Calculated properties

sX-LDA predicts that MgAu2 (P6_3/mmc, No. 194) has a mean density of states in a window of roughly ±0.2 eV centred on EF of 0.265 states/eV per atom.
r2SCAN+rVV10 predicts that Hf2FeSi (I-4m2) has a mean density of states in a window of roughly ±0.2 eV centred on EF of 0.733 states/eV per atom.
SevenNet-0 (machine-learned potential) predicts that Co6Zr2B (Fm-3m, No. 225) (remark: without LO-TO splitting) has a highest phonon wavenumber at q = 0 (without LO–TO splitting) of 540 cm^-1.
r2SCAN meta-GGA predicts that CaSrB4C4 (P4/nbm, No. 125) has an atomic volume of 11.2 Å³ per atom.
MACE-MPA-0 (machine-learned potential) gives Al4BP5 (I-4m2, No. 119) (constrained to the Ga4BP5 lattice) a C44 of 60.13 GPa, a polycrystalline Poisson's ratio ν (Hill average) of 0.309, an isotropic aggregate VP of 8.058 km/s, a transverse acoustic velocity vT in polycrystalline form of 4.238 km/s and a θD from the mean sound velocity of 530.5 K.
DFT (PBEsol) predicts that Pt2Rh3Co2 (C2/m, No. 12) has a net spin moment of 0.71 μ_B/atom.
DFT (PBEsol) predicts that YTi2S4I (P4/mmm) (-1% biaxial strain in the (001) plane) has a mean density of states in a window of roughly ±0.2 eV centred on EF of 0.495 states/eV per atom, a strain energy per atom of 3.889 meV atom⁻¹ and a ⟨σ∥⟩ (tension positive) of -2.407 GPa.
mBEEF gives MnMoGe (P-62m, No. 189) a mean density of states in a window of roughly ±0.2 eV centred on EF of 0.888 states/eV per atom, a spin polarisation near the Fermi level of -13.85 % and a largest atomic spin magnetic moment of 3.243 Bohr magnetons.
SevenNet-l3i5 (machine-learned potential) gives Pb2HfNbO6 (Fm-3m) an atomic volume of 14.1 Å³ per atom.
TM predicts that IrCo (P3m1, No. 156) has a mean density of states in a window of roughly ±0.2 eV centred on EF of 1.054 states/eV per atom, an average electron speed at the Fermi level of 3.428 10⁵ m/s, a spin polarisation near the Fermi level of -22.90 % and a largest atomic spin magnetic moment of 1.699 Bohr magnetons.
r2SCAN meta-GGA predicts that Lu4Co2NiZn (R-3m) has a calculated band-gap energy of 0.00 eV.
PET-OMat-S (machine-learned potential) predicts that SnCuHf (P-62m, No. 189) has a modulus of rigidity (Hill average) of 49.45 GPa, an E_VRH of 129.1 GPa, a ΔE relative to P63mc of 47.42 meV atom⁻¹, a polycrystalline Poisson's ratio ν (Hill average) of 0.305, an isotropic aggregate VP of 4.067 km/s and a transverse acoustic velocity vT in polycrystalline form of 2.154 km/s.
r2SCAN+D3(BJ) gives Sn4S4Se3Te (P3m1, No. 156) a formation enthalpy of -0.44 eV per atom.
DFT-LDA gives BiInSe2 (P4/mmm, No. 123) a calculated band-gap energy of 0.00 eV.
MACE-MPA-0 (machine-learned potential) gives PtCa2O4 (Cmmm, No. 65) (at a pressure of 6 GPa) an atomic volume of 13.8 Å³ per atom.
r2SCAN meta-GGA gives ScYCs2Se4 (P-3m1, No. 164) (+1.2% (11-20) biaxial strain) a strain energy per atom of 2.095 meV atom⁻¹ and a ⟨σ∥⟩ (tension positive) of 0.958 GPa.
HSE03 gives Ni5Co (P4/mmm, No. 123) (+1.5% (001) biaxial strain) a mean density of states in a window of roughly ±0.2 eV centred on EF of 0.472 states/eV per atom, a spin polarisation near the Fermi level of -58.61 % and a largest atomic spin magnetic moment of 2.147 Bohr magnetons.
LAK predicts that AgLi2F3 (P-3m1, No. 164) (at a pressure of 3 GPa) (remark: doubtful: the cell isn't fully relaxed) has an atomic volume of 9.8 Å³ per atom.
M06-2X predicts that Sn3HfS7Se (R3m, No. 160) has a calculated Eg^dir of 4.079 eV.
HSE06 hybrid DFT predicts that MnCd2PN4 (Fmm2, No. 42) has a net spin moment of 0.00 μ_B/atom.
DFT (PBEsol) predicts that TiVN2 (C2/m) (+1.5% uniaxial strain along [001]) has an atomic volume of 9.0 Å³ per atom.
DFT (PBEsol) predicts that ordered Mg0.4Zn0.6Te (Imm2, No. 44) has a formation enthalpy of -0.55 eV per atom.
r2SCAN meta-GGA predicts that Hf4InGa (C2/m) has a crystal density of 12.04 g cm⁻³, a mean nearest-neighbour (NN) spacing of 2.939 angstrom, a cell length a of 10.76 angstrom, a b lattice parameter of 3.251 angstrom, a cell parameter along the c axis of 7.565 angstrom and an angle β between the conventional lattice vectors a and c of 110.5 degrees.
r2SCAN+rVV10 predicts that R-diniobium pentoxide (C2/m, No. 12) (-0.75% (100) biaxial strain) has a me* of 0.61 m_e. In the lab, Nb2O5 (α) shows an electron mass of 4 m_e (oxygen-deficient, n-type, Seebeck effect).
PET-OMat-S (machine-learned potential) gives MnMoAs (P4/nmm, No. 129) (remark: not the ground state; without LO-TO splitting) a highest phonon wavenumber at q = 0 (without LO–TO splitting) of 242 cm^-1.
rVV10 predicts that C16H11BrO (P1) has a K0 of 13 GPa.
vdW-DF-cx gives PbCoCu2Se4 (I-42m, No. 121) a mean density of states in a window of roughly ±0.2 eV centred on EF of 0.553 states/eV per atom, a spin polarisation near the Fermi level of -9.31 % and a largest atomic spin magnetic moment of 1.847 Bohr magnetons.
DFT (PBEsol) gives PdIrNi4Ge2 (P-4m2, No. 115) a formation enthalpy of -0.24 eV per atom.
MVS gives NaSeO4 (P-1, No. 2) a me* of 1.37 m_e.
r2SCAN+D3(BJ) predicts that PbIn4Ge3Te4 (Pm, No. 6) has a cell length a of 7.440 angstrom, a b lattice parameter of 4.290 angstrom, a cell parameter along the c axis of 12.58 angstrom, a crystal density of 5.881 g cm⁻³, a mean nearest-neighbour (NN) spacing of 2.686 angstrom and an angle β between the conventional lattice vectors a and c of 101.3 degrees.
evGW@r2SCAN gives PtSeO4 (Cmcm) a calculated Eg^dir of 1.572 eV.
PET-MAD-S 1.6 (machine-learned potential) predicts that V3Mo13 (Amm2) has a K0 of 181 GPa.